Ta4MoSSe9 (R3m), neutral antisite sulfur on the selenium sublattice (site 1 of 9), 45-atom cell, from the pure elements | r²SCAN+D3(BJ) | formation energy: -0.51 eV
RuPd7 (Fm-3m), nickel substitutional on ruthenium, 1 in 4 | r²SCAN (remark: doubtful) | substitution energy E_sub: -0.63 eV
Sr2IrPt3Al4 (P-4m2), neutral vacancy on the strontium sublattice, 30-atom cell, from the pure elements | r²SCAN+SOC (remark: doubtful: it includes the strain energy of another functional's geometry) | formation energy: 3.38 eV
LiLa2CuO2S2 (P-4m2), magnesium substitutional on copper, 1 in 4 | r²SCAN | lattice parameter a: 4.015 Å | c-axis lattice parameter: 8.650 Å | average bond length at the dopant site (4 nearest neighbors): 2.432 Å | ΔV/V (per-atom volumes): 2.070 %
Y2CrAgC (P4/mmm), Lu substituting for Y, 1 in 12 | r²SCAN | density of states within about 0.4 eV of the Fermi energy: 0.419 states/eV per atom | spin polarization ratio near the Fermi energy: -5.86 % | net spin magnetisation per cell: 15.25 μ_B | maximum atom-resolved spin moment: 2.486 μ_B
ScCoTiSi2 (C2/m), iron substitutional on cobalt, 1 in 6 | HSE | substitution energy E_sub: 0.96 eV
stannite Cu2ZnSiTe4 (I-42m), ruthenium substitutional on zinc, 1 in 5 | GGA-PBEsol (remark: doubtful: the moment doesn't fit the electron count, so bands are partly filled on this k-mesh) | net spin magnetisation per cell: 1.231 μ_B | maximum atom-resolved spin moment: 0.560 μ_B
(010)-oriented NbRuP surface (Pnma), 7.4 Å film | r²SCAN | E_surf: 2.71 J/m^2
(110)-oriented MgTiZn2 surface (Fm-3m), 4.5 Å film | GGA-PBEsol | electron work function: 3.84 eV
MgPt2In (P4/mmm), iron substitutional on platinum, 1 in 16 | r²SCAN | substitution energy E_sub: 1.90 eV
V2MoAu (P4/mmm) | GGA-PBEsol | elastic Debye temperature θD: 345.6 K
Ca4Au6In2Al7Ga (I-42m) | PET-OMat-S (machine-learned potential) | V/N: 21.2 A^3/atom
BaPbHfZrO6 (Cm) | GGA-PBEsol | V/N: 14.3 A^3/atom
Ni6AuIn4Bi (P-6m2), cadmium substitutional on indium (site 2 of 3), 1 in 12 | r²SCAN | substitution energy E_sub: 0.65 eV
D1a WNi4 | HSE | calculated electronic band gap: 0.00 eV
Ir2Ni3Cu3Al8 (P4mm), neutral vacancy on the iridium sublattice (8-fold site), 32-atom cell | r²SCAN+SOC | density of states within about 0.4 eV of the Fermi energy: 0.298 states/eV per atom
ordered Ga0.625Al0.375Sb (Amm2) | HSE | calculated maximum gap around the Fermi energy: 1.190 eV | calculated HOMO-LUMO energy gap ΔEHL: 1.190 eV
Ba5V5O14 (P-3m1), S substituting for V (site 2 of 3), 1 in 5 | mBEEF | density of states within about 0.4 eV of the Fermi energy: 0.153 states/eV per atom | spin polarization ratio near the Fermi energy: 99.76 % | net spin magnetisation per cell: 6 μ_B | maximum atom-resolved spin moment: 2.242 μ_B
(10-10)-oriented Ni6Cu3Sn2Sb surface (P-3m1), 10.8 Å film | optPBE-vdW | density of states within about 0.2 eV of the Fermi energy: 0.634 states/eV per atom
BaAu4As2, (100) film, about 12 Å thick (on the ordered crystal's own axes), with Cu for the outermost Au | HSE | electron work function: 4.60 eV
IrPtSn4 (P4/mmm), (101) surface, 14.8 Å film | vdW-DF-cx (remark: doubtful: it includes the strain energy of another functional's geometry) | E_surf: 0.88 J/m^2
ScZrRh2 (Fm-3m), Nb substituting for Zr, 1 in 8 | HSE | density of states within about 0.4 eV of the Fermi energy: 0.647 states/eV per atom
(110)-oriented MgVRu2 surface (P4/mmm), 8.4 Å film | r²SCAN+rVV10 | electron work function: 4.60 eV
(010)-oriented TeSe surface (P212121), 9.9 Å film | GGA-PBEsol (remark: doubtful) | electron work function: 4.84 eV